hexagonal lanthanum oxide [P-3m1, no. 164], F-N pair (F_O–N_O), charge -1, spin 1/2, on the O site with 6 La at a mean 2.73 Å and the O site with 4 La at a mean 2.39 Å, about Cs symmetry, nucleus: F with 6 La at 2.73 to 2.87 Å and 5 O at 3.02 to 3.10 Å, part of the defect, 5.04 Å from the atom with the most spin by DFT-HSE06 (remark: this charge is never the stable one; the defect's images may have set the spin's place; in a test radical the isotropic part was over 25% off the all-electron value) -> isotropic ¹⁹F hyperfine coupling a -0.44 MHz, axial ¹⁹F hyperfine coupling b (A∥ = a + 2b) 2.53 MHz
4H-silicon carbide, Sc-F pair (Sc_Si–F_i), 4H polytype, charge +1, spin 1/2, on the quasi-cubic site of Si, about Cs symmetry, nucleus: F with 1 C at 1.45 Å and 1 Sc at 1.88 Å, part of the defect, 2.48 Å from the atom with the most spin by DFT-HSE06 (remark: in a test radical the isotropic part was over 25% off the all-electron value) -> isotropic ¹⁹F hyperfine coupling a 94.9 MHz, axial ¹⁹F hyperfine coupling b (A∥ = a + 2b) 23.8 MHz
ZnO (zinc oxide), Ag-F pair (Ag_Zn–F_O), charge +1, spin 1/2, about Cs symmetry, nucleus: F with 3 Zn at 2.08 to 2.11 Å, part of the defect, 2.58 Å from the atom with the most spin by r²SCAN on HSE06 geometries (remark: in a test radical the isotropic part was over 25% off the all-electron value) -> isotropic ¹⁹F hyperfine coupling a -12.6 MHz, axial ¹⁹F hyperfine coupling b (A∥ = a + 2b) 2.77 MHz
HfZrO4 (HZO) [Pc, no. 7], Al-F pair (Al_Zr–F_O), polar orthorhombic phase, Hf and Zr in alternate (001) planes, charge +1, spin 1/2, on the O site with 2 Hf and 1 Zr at a mean 2.11 Å, about C1 symmetry, nucleus: F with 2 Hf at 2.11 to 2.26 Å and 1 Al at 2.29 Å, part of the defect, 2.92 Å from the atom with the most spin by PBEsol on HSE06 geometries (remark: a lower, rearranged state exists; in a test radical the isotropic part was over 25% off the all-electron value) -> isotropic ¹⁹F hyperfine coupling a -5.91 MHz, axial ¹⁹F hyperfine coupling b (A∥ = a + 2b) 2.07 MHz
HfSiO4 (hafnium silicate) [I41/amd, no. 141], F-H pair (F_O–H_i), charge +1, spin 1/2, about C1 symmetry, nucleus: F with 1 Si at 1.70 Å and 2 Hf at 2.28 to 2.60 Å, part of the defect, 2.01 Å from the atom with the most spin by DFT-HSE06 (remark: this charge is never the stable one; in a test radical the isotropic part was over 25% off the all-electron value) -> isotropic ¹⁹F hyperfine coupling a 405 MHz, axial ¹⁹F hyperfine coupling b (A∥ = a + 2b) 115 MHz